Computed values

r2SCAN+rVV10 run on ordered Ba0.5Sr0.5Al (Cmcm) finished: density of states within about 0.2 eV of the Fermi level = 0.503 states/eV per atom
rev-vdW-DF2 run on (001)-oriented BaCa2Sn surface (Cmcm), slab thickness = 4.5 Å finished: density of states within about 0.2 eV of the Fermi level = 1.169 states/eV per atom
PBEsol run on Nb5Ir4Pd (P4/mmm), (110) surface, 8.0 Å film finished: density of states within about 0.2 eV of the Fermi level = 0.935 states/eV per atom
r²SCAN run on Rh4Pt5Zn (P4/mmm), (101) surface, 10.8 Å film finished: density of states within about 0.2 eV of the Fermi level = 1.421 states/eV per atom
PBEsol run on (110)-oriented Co2Hf3Si4 surface (C2/m), slab thickness = 14.2 Å finished: density of states within about 0.2 eV of the Fermi level = 0.639 states/eV per atom
r²SCAN run on ZrV2B2 (I4/mmm) finished: density of states within about 0.2 eV of the Fermi level = 0.452 states/eV per atom
HISS+SOC run on La2InGa (P4/mmm) finished: density of states within about 0.2 eV of the Fermi level = 0.388 states/eV per atom, mean Fermi velocity = 5.042 10⁵ m/s
r²SCAN run on (100)-oriented SrCa2Ga2 surface (I4/mmm), slab thickness = 9.7 Å finished: density of states within about 0.2 eV of the Fermi level = 0.751 states/eV per atom
HSE06 run on Mn3Sn (P63/mmc), (10-10) surface, 4.6 Å film finished: density of states within about 0.2 eV of the Fermi level = 0.291 states/eV per atom, spin polarisation near the Fermi level = -13.77 %, largest spin moment on one atom = 3.809 μB
r²SCAN run on (100)-oriented V5Au surface (Cmmm), slab thickness = 8.7 Å finished: density of states within about 0.2 eV of the Fermi level = 1.180 states/eV per atom
PBEsol run on (10-10)-oriented Ti3Pd3Ge2Si surface (P-62m), slab thickness = 11.3 Å finished: density of states within about 0.2 eV of the Fermi level = 0.930 states/eV per atom
BLYP run on FePd2Au (P4/mmm) finished: density of states within about 0.2 eV of the Fermi level = 0.647 states/eV per atom, mean Fermi velocity = 4.974 10⁵ m/s, spin polarisation near the Fermi level = -61.98 %, largest spin moment on one atom = 3.074 μB
vdW-DF3-opt1 run on Zr2Te (C2/m), (100) surface, 22.8 Å film finished: density of states within about 0.2 eV of the Fermi level = 0.940 states/eV per atom
PBEsol run on CrAs2 (C2/m), (100) surface, 7.6 Å film finished: density of states within about 0.2 eV of the Fermi level = 0.511 states/eV per atom, spin polarisation near the Fermi level = 0.08 %, largest spin moment on one atom = 1.311 μB
HSE06 run on (010)-oriented Pd4Ni2Ge2Si surface (Amm2), slab thickness = 5.4 Å finished: density of states within about 0.2 eV of the Fermi level = 0.259 states/eV per atom
HSEsol run on Co2Ni3 (I4/mmm) (remark: doubtful: the cells may be in different spin or electronic states, so their differences needn't come from the stated change) finished: density of states within about 0.2 eV of the Fermi level = 0.396 states/eV per atom, spin polarisation near the Fermi level = -48.63 %